DFT results

* C₄CoCuN₄Se₄ (I4̄): PBEsol ΔHf 0.41 eV/atom
* CrHf₂Pt (P4/mmm): LDA (remark: doubtful: it includes the strain energy of another functional's geometry) ΔHf -0.49 eV/atom
* MoMnIrGe (F-43m): SevenNet-l3i5 (machine-learned potential) lowest zone-center optical phonon frequency (negative if imaginary) 92.84 cm^-1
* Ga₂Ni₃Zn₃ (Pmmm): MACE-MPA-0 (machine-learned potential) lowest zone-center optical phonon frequency (negative if imaginary) 83.51 cm^-1